{"formula": "Fe1 Ga2", "sg": "#47", "xc": "HSE06", "DOS near E_F (about ±0.4 eV) [states/eV per atom]": 0.269, "G_H [GPa]": 45.32, "VRH Young's modulus [GPa]": 112.8, "highest Gamma-point phonon wavenumber of the calculated cell [cm-1]": 292.6, "maximum spin magnetic moment on a single atom [μ_B]": 2.792, "Poisson's ratio from the Hill-averaged bulk and shear moduli": 0.244}
{"formula": "Ag5 Cu1", "sg": "#47", "xc": "AM05", "remark": "doubtful: it includes the strain energy of another functional's geometry", "heat of formation [eV per atom]": 0.06}
{"formula": "Cd3 Hg1 S1 Te3", "sg": "#156", "case": "-1.5% uniaxial strain along [11-20], other dimensions held", "xc": "r2SCAN+D4+SOC", "strain energy E_s [meV/atom]": 1.466, "stress along the uniaxial loading direction (positive for tension) [GPa]": -0.981}
{"formula": "VAl5", "sg": "P6322", "xc": "LDA", "DOS near E_F (about ±0.4 eV) [states/eV per atom]": 0.615}
{"formula": "La2 Mg1 Y1", "sg": "#99", "case": "-1.6% biaxial strain in the (001) plane", "xc": "SOGGA", "remark": "without LO-TO splitting", "highest optical phonon frequency at Γ [cm-1]": 211}
{"formula": "At2 Ba1 Cd1 H2 O2", "sg": "#8", "xc": "r2SCAN+rVV10", "calculated bandgap energy [eV]": 2.31}
{"formula": "In1 V2", "sg": "#139", "xc": "HISS", "wavenumber of the lowest-lying optical phonon at the Brillouin zone centre (negative if imaginary) [cm-1]": 170.6}
{"formula": "Hf1 S2 Sn1 Te2", "sg": "#156", "case": "+2% uniaxial strain along [11-20]", "xc": "r2SCAN+D3(BJ)", "atomic volume [Å³ per atom]": 27.6}
{"formula": "Cu2 W3", "sg": "#139", "xc": "r2SCAN+SOC", "DOS near E_F (about ±0.2 eV) [states/eV per atom]": 0.645}
{"formula": "Se8 Ti1 Zr3", "sg": "#8", "xc": "AM05", "remark": "doubtful: the gap is so narrow that the bands may be inverted", "average electron effective mass [m₀]": 0.31}
{"formula": "In1 Nb1 O2", "sg": "#166", "xc": "r2SCAN", "wavenumber of the lowest-lying optical phonon at the Brillouin zone centre (negative if imaginary) [cm-1]": 46.32}
{"formula": "Ag2 Li1 Pd1 Zr8", "sg": "#139", "xc": "OFR2", "DOS near E_F (about ±0.4 eV) [states/eV per atom]": 0.744}
{"formula": "O1 Se2", "sg": "#5", "xc": "rVV10", "remark": "doubtful: it relaxed to a cell whose proportions differ from the given one's by over 8%", "wavenumber of the lowest-lying optical phonon at the Brillouin zone centre (negative if imaginary) [cm-1]": 115.0}
{"formula": "SrZrP2O8", "sg": "P-3", "xc": "vdW-DF3-opt1", "remark": "doubtful: this method may have relaxed the cell to another structure than the given one", "calculated minimum direct band gap [eV]": 4.372}
{"formula": "mercurous fluoride (HgF)", "sg": "#139", "xc": "PET-OMat-S+D3(BJ) (machine-learned potential)", "remark": "without LO-TO splitting", "highest optical phonon frequency at Γ [cm-1]": 330}
{"formula": "Ag1 La2 Si3", "sg": "#187", "xc": "r2SCAN", "ρλ product along [001] [10⁻¹⁶ Ω m²]": 56.92}